First-principles data

reduced-density amorphous InGaZnO4 (ρ = 5.24 g cm⁻³), O atom (bonded to 1 In and 2 Ga; 3.15 Å from the defect) at interstitial H (charge +1; as a hydroxyl; nearest metals Ga at 2.4 Å, Zn at 2.4 Å, In at 3.1 Å, Ga at 3.3 Å and Ga at 3.3 Å) | LAK on r²SCAN geometries (remark: such values missed their lab check; a learned potential made the glass) | NQCC C_Q for ¹⁷O: 5.02 MHz
In-Zn-O in the amorphous phase (In:Zn at. ratio 5:1), O atom (bonded to 3 In and 1 Zn; 3.46 Å from the defect) at an O vacancy holding two H (charge +2; as one H on metal and a hydroxyl; the missing O was bonded to 4 In and 1 Zn; nearest metals Zn at 2.0 Å, In at 2.3 Å, In at 2.6 Å, In at 2.7 Å and In at 2.8 Å) | DFT (r2SCAN) (remark: such values missed their lab check; a learned potential made the glass) | NQCC C_Q for ¹⁷O: -3.23 MHz | EFG asymmetry parameter η: 0.73
In-Ga-O in the amorphous phase (In:Ga at. ratio 1:5), O atom (bonded to 3 Ga; 2.72 Å from the defect) at an O vacancy (charge +2; the missing O was bonded to 4 Ga; nearest metals Ga at 2.2 Å, Ga at 2.2 Å, Ga at 2.5 Å, Ga at 2.7 Å and Ga at 3.5 Å) | LAK on r²SCAN geometries (remark: such values missed their lab check; a learned potential made the glass) | NQCC C_Q for ¹⁷O: 5.49 MHz
amorphous In-Zn oxide (In:Zn = 1:1), O atom (bonded to 4 In and 1 Zn at 2.00 to 2.62 Å), defect-free, quenched sample 3 | LAK on r²SCAN geometries (remark: such values missed their lab check; a learned potential made the glass) | NQCC C_Q for ¹⁷O: 3.22 MHz
amorphous multicomponent oxide with In, Ga and Zn cations in a mole ratio of 2:1:1, O atom (bonded to 3 In; 2.84 Å from the defect) at an O vacancy holding one H (charge +1; as H on metal; the missing O was bonded to 3 In and 1 Zn; nearest metals Zn at 1.9 Å, In at 2.2 Å, In at 2.4 Å, In at 2.6 Å and In at 3.5 Å) | LAK on r²SCAN geometries (remark: such values missed their lab check; a learned potential made the glass) | NQCC C_Q for ¹⁷O: 5.86 MHz